First-principles data

Within r2SCAN meta-GGA, Ge3Se4 in C2/m is found to have a reflectivity for light of wavelength 450 nm of 45 %, a reflectivity for light of wavelength 550 nm of 43 %, a reflectivity for light of wavelength 633 nm of 40 % and a reflectivity for light of wavelength 650 nm of 39 %.